Simulation summary

tetragonal In2AsP (No. 115), temperature: 600 K | r2SCAN+rVV10 | third-order force as a percentage of the second-order force for classical thermal displacements: 26 | four-phonon percentage of the total scattering rate of heat-carrying phonons: 45 | tunnelling contribution as a percentage of thermal conductivity: 0.00